Computed values

crystal & space group & theory & formation enthalpy [eV per atom] \\
\hline
monoclinic In₃₁TcO₃₁N & Cm & r²SCAN & -1.46 \\